Calculations on an O vacancy with added N near the interface of HfO2/SiO2 on Si0.75Ge0.25(001) strained to Si (0.1 Å into the amorphous SiO2 from interface 1, the upper (001) face of Si0.75Ge0.25 against SiO2) with HSE06 (remark: one site in one model; not checked against measurements) yield a ΔE_rxn for passivation at EF = (EC + EV)/2 of Si0.75Ge0.25 (molecular N2 reservoir, negative = exothermic) of -0.56 eV and a ΔE_pass for NH3 → 3/2 H2 passivation (exothermic < 0), EF at midgap of Si0.75Ge0.25 of 0.55 eV.

Calculations on interstitial O in amorphous Ga-Zn-O with an Ga/Zn atomic ratio of 5/1 (site hosting a peroxide anion at net defect charge 0, cation–O distances 1.98 Å (Ga) and 2.02 Å (Zn) for one atom, 1.89 Å (Ga) and 2.06 Å (Zn) for the other) with HSE06 (remark: a learned potential made the glass; not checked against measurements, and a related check on crystals missed; the RPA puts such levels lower in energy; one site in one model; includes a lasting rearrangement of the glass) yield a (0/2-) defect level below the bottom of the conduction band of 1.57 eV.

With r2SCAN ΔSCF on r2SCAN+rVV10 geometries, we obtain for a surface Ge atom (bonded to O and 2 Ge, and to F of the adsorbate; 1.5 Å below the adsorbate-free surface's top heavy atom) beside reacted NF3 (split into F2N (on Ge) and F (on Ge)) on dimerized Ge(100) (2×1) fully covered by OH/H pairs, one per dimer, with the OH groups in line along one side of the row (coverage = 0.78/nm2) (remark: a 3p hole stands in for the 3d one; other products may be lower) a Ge 3d5/2 core-level binding energy (CLBE, from the surface's pre-adsorption vacuum level, aligned to one measured peak) of 34.94 eV, a ΔBE(Ge 3d5/2) vs. the substrate peak of 1.10 eV, an initial-state contribution to the substrate-referenced germanium 3d5/2 binding-energy shift of 0.53 eV and a ΔBE_final(Ge 3d5/2) vs. substrate peak of 0.57 eV.

With r2SCAN+rVV10, we obtain for a free-standing (001) film of 6 cation layers cut from monoclinic (P21/c) Hf0.5Zr0.5O2 (Hf and Zr in alternate planes, 2×1 cell, bare, doped with 2 Ga for Hf and 1 O vacancy per 53 Å² cell, dopants in the outermost cation layer at the face with the lower vacuum level before doping) (remark: this method missed its lab check; the doped film is only metastable with the dopants in the middle) a segregation energy of gallium relative to the middle of the film, negative if favourable of -1.006 eV per Ga.

Calculations on Si3H8(ads) → SiH3SiHSiH3(ads) + H(ads) on RhSi(011) (MnP structure, b < a < c), Si termination, Si precoverage 12.6 nm⁻² (surface cell area 1.58 nm²) with optB88-vdW//rev-vdW-DF2 (remark: the same calculation in rev-vdW-DF2 missed its lab check on clean surfaces' barriers; the search may have missed a lower arrangement of the layer; the clean surface was searched harder than the layer; it binds differently on the clean surface) yield a change in transition-state energy from the clean surface, with both energies relative to the gas of -0.11 eV.

Calculations on an unsupported (101) nanosheet comprising 8 cationic layers of m-ZrO2 (P21/c) (H2O uptake: 2 per 42 Å² per face) with r2SCAN+rVV10 (remark: not checked against measurements) yield an expansion (+) or contraction (−) of the 1–2 cation layer spacing relative to bulk (numbering starts at the outermost layer, both faces averaged) of -5.6 %, an expansion (+) or contraction (−) of the 2–3 cation layer spacing relative to bulk (numbering starts at the outermost layer, both faces averaged) of 3.7 %, an expansion (+) or contraction (−) of the 3–4 cation layer spacing relative to bulk (numbering starts at the outermost layer, both faces averaged) of -0.9 % and an expansion (+) or contraction (−) of the 4–5 cation layer spacing relative to bulk (numbering starts at the outermost layer, both faces averaged) of 2.4 %.

With rev-vdW-DF2, we obtain for C migration at Ru(10-11) (toward the bulk) (starting at the energetically preferred surface site and ending at the preferred site in the first 2.15 Å below the surface, 1.5 C atoms/nm²) (remark: this method missed its lab check) an overall barrier height excluding zero-point energy of 1.69 eV, a ZPE correction to the activation energy of -0.02 eV and a pre-exponential factor at 300 °C of 8.5e+12 s⁻¹.

Calculations on a Ga atom (bonded to 4 O; 3.57 Å from the defect) at an O vacancy holding two H (charge +2; as one H on metal and a hydroxyl; the missing O was bonded to 2 Ga and 2 Zn; nearest metals Ga at 1.7 Å, Ga at 2.3 Å, Zn at 2.4 Å, Zn at 2.5 Å and Ga at 3.5 Å) in amorphous Ga-Zn mixed oxide with a molar Ga-to-Zn ratio of 2:1 with HSE06 on r2SCAN geometries (remark: such values missed their lab check; a learned potential made the glass) yield a nuclear quadrupole coupling constant C_Q of ⁷¹Ga of -19.9 MHz.

Calculations on Ca_{Al}–S_{N} in w-aluminium nitride (charge +1, spin 1/2, about Cs symmetry, nucleus: Ca with 4 N at 2.16 to 2.47 Å and 1 S at 2.47 Å, part of the defect, 2.18 Å from the atom with the most spin) with PBEsol on HSE06 geometries yield a quadrupole coupling constant e²qQ/h of ⁴³Ca of 3.38 MHz and a local spin population from Voronoi analysis of 0.045 electrons.

With CCSD(T)//ωB97X-D3(BJ), we obtain for the reaction of SiHI2NH2 with NH3 to form SiI2(NH2)2 and H2 in the gas phase a molar reaction enthalpy ΔrH at T = 298 K of -64.9 kJ/mol.

With HSE06, we obtain for N on O's site near the interface of amorphous SiO2 on amorphous InGaZnO4 (model 2) (in the amorphous InGaZnO4, 1.5 Å away from interface 1) (remark: one site in one model; the glass itself may hold the carrier; the defect moves or rebonds away from this site; an unsure charge correction; this method missed its lab check) an Et − Ev (+4/0), a-InGaZnO4 of 1.94 eV.

With r2SCAN, we obtain for Ag at the coincidence interface of Mo(110) with N-terminated wurtzite AlN(000-1) (most stable site, one solute atom per 0.84 nm², matched at 6:5 surface cells, rotated by 19.5°, AlN strained by 1.4% and -0.6%) (remark: an idealized interface, with no sites tried inside the AlN) a nearest N neighbor distance of the Ag solute of 2.55 angstrom, a nearest Mo neighbor distance of the Ag solute of 2.71 angstrom, a nearest Al neighbor distance of the Ag solute of 2.78 angstrom, a q_Bader of the Ag solute of -0.29 e, a Hirshfeld magnetic moment of the silver solute of 0.00 μ_B and a Voronoi volume VV of solute Ag of 15.8 Å^3.